Calculated properties

hybrid DFT (HSE06) predicts that orthorhombic FeGaGe (space group Fddd, #70) has a theoretical electronic band gap of 0.00 eV.

DFT (PBEsol) gives In substituting for Ga in MgPt5Ga (space group P4/mmm) (1 in 4) a density of states within about 0.4 eV of the Fermi energy of 0.765 states/eV per atom.

DFT (PBEsol) predicts that the (100) surface of Pd2Zn5 (space group P4/mbm) (4.4 Å film) has a density of states within about 0.2 eV of the Fermi energy of 0.342 states/eV per atom.

optB88-vdW gives a substitutional Ti impurity at the Pt site (Ti_{Pt}) in hexagonal Pt₂B (space group P6₃/mmc, #194) (1 in 16) a density of states within about 0.4 eV of the Fermi energy of 0.507 states/eV per atom.

DFT-LDA predicts that Bi substituting for Mg (4-fold site) in RbMg4Sb3 (space group R-3m) (1 in 16) has a theoretical widest DOS gap near the Fermi level EF of 0.387 eV and a theoretical E_LUMO − E_HOMO of 0.000 eV.

HISS predicts that a neutral Al-on-Ga antisite (Al_{Ga}) in trigonal RuGa₂Al₆ (space group P31m, #157) (27-atom cell) has a density of states within about 0.4 eV of the Fermi energy of 0.199 states/eV per atom.

DFT (PBEsol) gives a substitutional Si impurity at the Sn site (Si_{Sn}) in Ruddlesden-Popper barium orthostannate (space group I4/mmm, #139) (1 in 5) a substitutional energy of -2.32 eV.

MACE-MPA-0 (machine-learned potential) predicts that monoclinic Co₂Pt₂NiAl (space group C2/m, #12) has a compression modulus of 209 GPa.

EAM (force field) predicts that the (110) surface of Zr5Fe4Co (space group P4/mmm) (4.4 Å film) has a surface energy per unit area of 2.31 J/m².

SevenNet-0 (machine-learned potential) gives monoclinic Rh₃Co₅ (space group P2/m, #10) an enthalpy of formation of 0.06 eV per atom.

rVV10 predicts that a neutral Zr vacancy in ZrPt2Se4Te2 (space group P3m1) (36-atom cell, from the pure elements) has a formation energy of 4.10 eV.

DFT (PBEsol) gives tetragonal LaTiSb₂ (space group P4/nmm, #129) a density of states within about 0.4 eV of the Fermi energy of 0.750 states/eV per atom.